rhombohedral Ge5Si2 (R3m), neutral vacancy on the germanium sublattice (site 3 of 10), in the silicon-rich limit, using a cell of 42 atoms by rVV10 (remark: doubtful: it includes the strain energy of another functional's geometry) -> E_form 1.3 eV
tetragonal HfNiGe2 (P4/nmm), neutral germanium self-interstitial, 32-atom supercell, elemental reference states by r2SCAN -> E_form 3.3 eV
tetragonal Sr4SbP2 (I-42d), neutral phosphorus on the antimony site, 28-atom supercell, elemental reference states by LDA (remark: doubtful: it includes the strain energy of another functional's geometry) -> E_form 0.1 eV
MgSc2SnN4 (Pmm2), neutral Sc vacancy (site 2 of 2), 32-atom cell, from the pure elements by PBEsol -> E_form 10.0 eV
InGaAl2P4 (Pmm2), neutral In-on-Al antisite, 64-atom cell, from the pure elements by HSE06 (remark: doubtful: it includes the strain energy of another functional's geometry) -> E_form 0.9 eV
CaRu6P4 (P-6m2), neutral P vacancy (9-fold site), 33-atom cell, from the pure elements by r2SCAN-L (remark: doubtful: it includes the strain energy of another functional's geometry) -> E_form 4.6 eV
monoclinic AgAu3Cu2Sn2 (Pm), neutral gold on the copper site (next to 2 Ag, 3 Au, 2 Cu and 3 Sn), 32-atom supercell, elemental reference states by AM05 (remark: doubtful: it includes the strain energy of another functional's geometry) -> E_form -0.2 eV
NaCl-type LaSb, neutral hydrogen interstitial defect, in the antimony-rich limit, using a cell of 32 atoms by r2SCAN -> E_form 0.9 eV
triclinic La6Bi2AsTe3 (P-1), neutral vacancy on the lanthanum sublattice (next to 1 As, 2 Bi and 3 Te), 36-atom supercell, elemental reference states by PET-MAD-S 1.6 (machine-learned potential) -> E_form 2.6 eV
tetragonal MgCuIn4 (I4/mcm), neutral vacancy on the indium sublattice, 24-atom supercell, elemental reference states by mBEEF (remark: doubtful: it includes the strain energy of another functional's geometry) -> E_form 0.6 eV
tetragonal Sc2Pt9Zn (P4/mmm), neutral vacancy on the platinum sublattice (site 2 of 4), 24-atom supercell, elemental reference states by LDA (remark: doubtful: it includes the strain energy of another functional's geometry) -> E_form 2.4 eV
orthorhombic In3GaAl3As7 (Imm2), neutral vacancy on the arsenic sublattice (site 2 of 7), 28-atom supercell, elemental reference states by r2SCAN (remark: doubtful: it includes the strain energy of another functional's geometry) -> E_form 4.1 eV
rhombohedral BaTiH4 (R-3m), neutral vacancy on the barium sublattice, 42-atom supercell, elemental reference states by HSE06 (remark: doubtful: it includes the strain energy of another functional's geometry) -> E_form -4.5 eV
Y4SiSeS2 (P2/m), neutral S vacancy (site 2 of 2), 32-atom cell, from the pure elements by PET-MAD-S 1.6 (machine-learned potential) -> E_form 4.7 eV
hexagonal Sr2PdCuAs2 (P-6m2), neutral copper on the palladium site, 24-atom supercell, elemental reference states by HSE06 (remark: doubtful: it includes the strain energy of another functional's geometry) -> E_form 0.4 eV
trigonal TiPt3Te8 (P-3m1), neutral titanium on the platinum site (site 1 of 2), 36-atom supercell, elemental reference states by optPBE-vdW (remark: doubtful: it includes the strain energy of another functional's geometry) -> E_form -0.3 eV
cubic BaB6 (Pm-3m), neutral vacancy on the barium sublattice, in the boron-rich limit, using a cell of 28 atoms by PBEsol (remark: doubtful) -> E_form 3.0 eV
trigonal In3Ga3P5As (P3m1), neutral vacancy on the phosphorus sublattice (site 4 of 5), 36-atom supercell, elemental reference states by LDA (remark: doubtful: it includes the strain energy of another functional's geometry) -> E_form 2.7 eV
trigonal CaAuAs (P31m), neutral vacancy on the arsenic sublattice (next to 3 Au and 6 Ca), 27-atom supercell, elemental reference states by MACE-MPA-0 (machine-learned potential) -> E_form 1.7 eV
triclinic LaFeAl11 (P-1), neutral hydrogen interstitial defect, 26-atom supercell, elemental reference states by PET-MAD-S 1.6 (machine-learned potential) -> E_form 0.3 eV
Cs2MoF6 (P-3m1), neutral H interstitial, 27-atom cell, from the pure elements by HSE06 (remark: doubtful: it includes the strain energy of another functional's geometry) -> E_form 1.1 eV
monoclinic Zr2Nb2WC5 (Cm), neutral vacancy on the zirconium sublattice (site 1 of 2), 30-atom supercell, elemental reference states by PBEsol -> E_form 6.9 eV
triclinic Pb3Cd3S5Se (P1), neutral sulfur on the lead site (site 1 of 3), 24-atom supercell, elemental reference states by PBEsol -> E_form 2.1 eV
trigonal Ca2Pd6Ge3 (P31m), neutral vacancy on the palladium sublattice (10-fold site), 33-atom supercell, elemental reference states by PBEsol -> E_form 1.5 eV